{"formula": "Si(110), with one H on each top Si atom", "case": "reaction Si-H* + PCl3 → Si-Cl* + PHCl2, 1.25 nm² cell", "xc": "rev-vdW-DF2//r2SCAN+rVV10", "remark": "r2SCAN+rVV10 missed its lab check on barriers", "activation barrier relative to the adsorbed state [eV]": 1.78, "transition-state energy relative to the separated reactants [eV]": 1.48}
{"formula": "α-cristobalite SiO2(101) with 4.9 single Si-OH groups per nm²", "case": "reaction O-HfCl(OH)2* + H2O → O-Hf(OH)3* + HCl (co-reactant's ligand exchange; following O-H* + HfCl4 → O-HfCl3* + HCl and then O-HfCl3* + H2O → O-HfCl2(OH)* + HCl and then O-HfCl2(OH)* + H2O → O-HfCl(OH)2* + HCl; the grafted Hf is bonded to one O and one OH of the surface), 1.63 nm² slab cell", "xc": "ωB97M-V//r2SCAN+rVV10", "remark": "r2SCAN+rVV10 missed its lab check on barriers; the saddle may be that of another motion", "Ea from the adsorbed state [eV]": 0.96, "transition-state energy relative to the separated reactants [eV]": 0.16, "reverse activation barrier measured from the adsorbed final state [eV]": 0.09, "maximum uphill energy along the full pathway through desorption, from any state to any later one [eV]": 1.18}
{"formula": "Cu(100), with half a layer of Cl in fourfold hollows (c(2×2))", "case": "reaction SiMe3(NMe2) → C5H14NSi* + H* (by C-H scission, with the H going to the surface's Cl; SiMe3(NMe2) = (dimethylamino)trimethylsilane), 1.01 nm² cell", "xc": "RPBE//r2SCAN+rVV10", "remark": "r2SCAN+rVV10 missed its lab check on barriers", "activation barrier relative to the adsorbed state [eV]": 1.74, "transition-state energy relative to the separated reactants [eV]": 2.08}
{"formula": "bare Ru(0001)", "case": "reaction NMe3 → C3H8N* + H* (by C-H scission; NMe3 = trimethylamine), 1.01 nm² cell", "xc": "r2SCAN+rVV10", "remark": "this method missed its lab check on barriers", "activation barrier relative to the adsorbed state [eV]": 0.67, "transition-state energy relative to the separated reactants [eV]": -0.87}
{"formula": "amorphous HfO2 with 6.7 OH per nm²", "case": "reaction C3H9Si* + H2O → C3H10OSi + H* at a full inhibitor layer of methoxytrimethylsilane (bound by SiMe3(OMe) + H* → SiC3H9* + CH4O; 2.5 per nm²), 1.19 nm² cell", "xc": "optB88-vdW//r2SCAN+rVV10", "remark": "r2SCAN+rVV10 missed its lab check on layers' densities and losses; one patch of a glass that a learned potential made", "activation barrier relative to the adsorbed state [eV]": 2.12, "transition-state energy relative to the separated reactants [eV]": 1.17, "ΔEr for forming the adsorbed products from the non-interacting reactants [eV]": -0.27, "reaction energy between isolated reactants and isolated products [eV]": 0.55, "energy required to desorb the gaseous product [eV]": 0.82}
{"formula": "Ir(111) with 3.9 F/nm² on the terrace", "case": "etch step *IrF3 + *F → IrF4(g) (the Ir is an adatom, and takes F from the terrace), lateral cell area of 1.02 nm²", "xc": "r2SCAN+rVV10", "remark": "not checked against measurements; a higher saddle may lie on the way; a structure isn't fully relaxed", "activation energy [eV]": 0.77, "reverse reaction barrier with the products still adsorbed [eV]": 0.27}
{"formula": "clean (111) facet of Pt", "case": "reaction MoCp2H2 → C10H11Mo* + H* (by C-H scission; MoCp2H2 = bis(cyclopentadienyl)dihydridomolybdenum), lateral cell area: 1.07 nm²", "xc": "optB88-vdW//r2SCAN+rVV10", "remark": "r2SCAN+rVV10 missed its lab check on barriers; its electronic state is in doubt; the adsorbed molecule has a nearly broken bond", "activation barrier relative to the adsorbed state [eV]": 0.66}
{"formula": "pristine GaN(10-10)", "case": "etch step CF4(g) → CF3 (on 1 Ga and 1 N) + F (on 1 Ga) (CF4 breaking its C-F bond), periodic slab with a lateral area of 0.99 nm²", "xc": "rev-vdW-DF2//r2SCAN+rVV10", "remark": "not checked against measurements", "Ea (from the adsorbed state) [eV]": 1.54, "transition-state energy relative to the separated reactants [eV]": 1.34, "Ea,rev [eV]": 3.92, "largest energy rise from any state to a later one on the reaction profile (overall barrier) [eV]": 1.54}